Calculated properties

formula & space group & functional & volume [A^3/atom] \\
\hline
ScSnSe3 & R-3 & r2SCAN+rVV10 & 26 \\
LuCl3 & R-3c & r2SCAN meta-GGA & 27 \\
BaC & I4₁/amd, tetragonal & r2SCAN meta-GGA & 33 \\
Ba₃ScRuO₆ & R3̄c, rhombohedral & r2SCAN meta-GGA & 15 \\
Hf₁₉N₁₈ & R3̄, rhombohedral & r2SCAN meta-GGA & 12 \\
HoNbO₃ & P2₁, monoclinic & r2SCAN+U & 12 \\
Ca₅Al₂Sb₆ & Pbam, orthorhombic & r2SCAN meta-GGA & 29 \\
Rb2Pt & Fm-3m & r2SCAN meta-GGA & 40 \\
ordered Hf₀.₅Zr₀.₅B₂ & P6/mmm, hexagonal & r2SCAN meta-GGA & 10 \\
Zn₃AsI₃ & Pmm2, orthorhombic & r2SCAN+rVV10 & 30 \\
Lu₂Ir₅InB₂ & P4/mbm, tetragonal & DFT (PBEsol) & 14 \\
MgPa₂O₆ & P3̄m1, trigonal & HSE06 hybrid DFT & 12 \\
Sc₃Ti₃Fe₅Cu₃Sn₄Sb₂ & P3m1, trigonal & r2SCAN meta-GGA & 17 \\
K₅Cu₂Cd₄W₄Te₈Cl₁₅ & R3, rhombohedral & r2SCAN+rVV10 & 26 \\
MgCo₂(AsO₄)₂ & C2/m, monoclinic & r2SCAN+U & 11 \\
Dy2Sn2O7 & Fd-3m & r2SCAN meta-GGA & 13 \\